D022 Al₃Nb, (100) face, 7.6 Å thick / rev-vdW-DF2 (remark: doubtful: it includes the strain energy of another functional's geometry) / surface formation energy 2.22 J m-2
strontium zinc fluoride SrZn₂F₆ [C2/m], (010) face, 8.0 Å thick / DFT (PBEsol) / surface formation energy 0.41 J m-2
Au3Sb2 [Pbam], (010) surface, 16.8 Å film / DFT-LDA (remark: doubtful: it includes the strain energy of another functional's geometry) / surface formation energy 0.58 J m-2
strontium sulfide SrS₃ [Aea2], (010) face, 8.1 Å thick / r2SCAN meta-GGA / surface formation energy 0.31 J m-2
Fe-Pt-Ni compound Fe₂Pt₂Ni₅ [C2/m], (100) face, 12.0 Å thick / r2SCAN meta-GGA / surface formation energy 1.75 J m-2
BaPt3 [R-3m], (10-10) surface, 3.9 Å film / DFT (PBEsol) / surface formation energy 1.30 J m-2
Hf-Au-In compound HfAuIn [P6̄m2], (112̄0) face, 9.3 Å thick / DFT (PBEsol) / surface formation energy 1.34 J m-2
lithium barium tantalum nitride Li₃Ba₂TaN₄ [C2/c], (001) face, 4.8 Å thick / HSE06 hybrid DFT / surface formation energy 0.79 J m-2
Co-Pt-Ni compound Co₂PtNi₄ [Imm2], (010) face, 8.7 Å thick / PET-OMat-S (machine-learned potential) / surface formation energy 2.36 J m-2
Mn-Ru-Sn compound Mn₂RuSn [F4̄3m], (110) face, 6.4 Å thick / DFT-LDA (remark: doubtful: it includes the strain energy of another functional's geometry) / surface formation energy 2.33 J m-2
Ag₂CdGeS₄ [I4̄2m], (100) face, 8.4 Å thick / DFT (PBEsol) / surface formation energy 0.71 J m-2
Rh-Co compound RhCo₈ [I4/mmm], (100) face, 14.9 Å thick / r2SCAN meta-GGA / surface formation energy 2.57 J m-2
platinum arsenide PtAs [P6₃/mmc], (101̄0) face, 6.7 Å thick / r²SCAN+D3(BJ) (remark: doubtful: it includes the strain energy of another functional's geometry) / surface formation energy 0.93 J m-2
Sr-Ca-Ga compound SrCa₂Ga₂ [I4/mmm], (100) face, 14.5 Å thick / vdW-DF (remark: doubtful: it includes the strain energy of another functional's geometry) / surface formation energy 0.69 J m-2
Sr-Cu compound SrCu₃ [R3̄m], (112̄0) face, 6.2 Å thick / N12-SX (remark: doubtful: it includes the strain energy of another functional's geometry) / surface formation energy 1.00 J m-2
calcium gold arsenide CaAuAs [P6̄m2], (112̄0) face, 6.5 Å thick / rev-vdW-DF2 (remark: doubtful: it includes the strain energy of another functional's geometry) / surface formation energy 0.89 J m-2
copper tin phosphide Cu₂SnP₂ [P3̄m1], (101̄1) face, 5.9 Å thick / r²SCAN+D3(BJ) / surface formation energy 0.80 J m-2
Sc2RuIr [Fm-3m], (110) surface, 9.0 Å film / TM (remark: doubtful: it includes the strain energy of another functional's geometry) / surface formation energy 2.45 J m-2
tantalum tungsten silicide Ta₂WSi₂ [P4/mbm], (101) face, 12.4 Å thick / HSE06 hybrid DFT (remark: doubtful: it includes the strain energy of another functional's geometry) / surface formation energy 2.59 J m-2
La-In-Al compound La₆In₂Al [P6̄2m], (101̄0) face, 7.3 Å thick / r2SCAN meta-GGA / surface formation energy 0.88 J m-2
Ti2WRu [P4/mmm], (110) surface, 10.9 Å film / r2SCAN meta-GGA / surface formation energy 2.82 J m-2
MnVSb2O8 [Cmmm], (100) surface, 9.7 Å film / r2SCAN meta-GGA / surface formation energy 1.07 J m-2
Ag3Cu2Al3 [P3m1], (11-20) surface, 7.1 Å film / HSE06 hybrid DFT (remark: doubtful: it includes the strain energy of another functional's geometry) / surface formation energy 0.93 J m-2
β-MoB [Cmcm], (100) surface, 7.8 Å film / HSE06 hybrid DFT (remark: doubtful: it includes the strain energy of another functional's geometry) / surface formation energy 4.13 J m-2
silver chromium tin sulfide Ag₂Cr₂SnS₆ [C2/m], (110) face, 10.3 Å thick / MACE-MPA-0 (machine-learned potential) / surface formation energy 0.53 J m-2
Cu3Sn [I4/mmm], (100) surface, 5.7 Å film / r²SCAN+SOC / surface formation energy 1.17 J m-2
FLuS [R3̄m], (112̄0) face, 5.8 Å thick / HSE06 hybrid DFT / surface formation energy 0.90 J m-2
calcium copper phosphide CaCu₂P₂ [P4/nmm], (100) face, 7.9 Å thick / MACE-MPA-0 (machine-learned potential) / surface formation energy 0.73 J m-2
hafnium zinc carbide Hf₂ZnC [R3̄m], (112̄0) face, 9.7 Å thick / DFT-LDA (remark: doubtful: it includes the strain energy of another functional's geometry) / surface formation energy 2.79 J m-2
calcium zirconium oxide CaZrO₃ [R3c], (112̄0) face, 11.3 Å thick / HSE06 hybrid DFT (remark: doubtful: it includes the strain energy of another functional's geometry) / surface formation energy 1.27 J m-2
Al₃AsB₂P₄ [Cm], (010) face, 5.3 Å thick / HISS+SOC (remark: doubtful: it includes the strain energy of another functional's geometry) / surface formation energy 1.11 J m-2
Sc-Zn-In compound ScZnIn₂ [Cmcm], (001) face, 12.4 Å thick / DFT (PBEsol) / surface formation energy 0.96 J m-2